Calculated properties

Q: What does r2SCAN+rVV10 give for orthorhombic In<sub>2</sub>Ni (010) (space group Fddd) (thickness t = 9.4 Å)?
A: The electron work function is 4.23 eV.